Computed values

a-O$_{71.43}$Ta$_{28.57}$, hydrogen-on-oxygen substitution
functional: HSE06 hybrid DFT
remark: this method failed its lab check; a learned potential made the glass
standard deviation over sites of the +1/0 transition level above the valence band edge: 0.29 eV
standard deviation over sites of the 0/-1 transition level above the valence band edge: 0.45 eV
standard deviation over sites of the +1/-1 transition level above the valence band edge: 0.21 eV

a-O$_{66.67}$Zr$_{33.33}$, interstitial carbon
functional: HSE06 hybrid DFT
remark: this method failed its lab check; a learned potential made the glass
standard deviation over sites of the +2/-4 transition level above the valence band edge: 0.21 eV

amorphous InGaZnO4, Mg on Zn's site
functional: HSE06 hybrid DFT
remark: this method failed its lab check; a learned potential made the glass; the carrier often lies away from the defect
standard deviation over sites of the +1/0 transition level above the valence band edge: 0.16 eV

a-Al$_{18.18}$O$_{63.64}$Zr$_{18.18}$, interstitial boron
functional: HSE06 hybrid DFT
remark: this method failed its lab check; a learned potential made the glass; the carrier often lies away from the defect
standard deviation over sites of the +3/+2 transition level above the valence band edge: 0.18 eV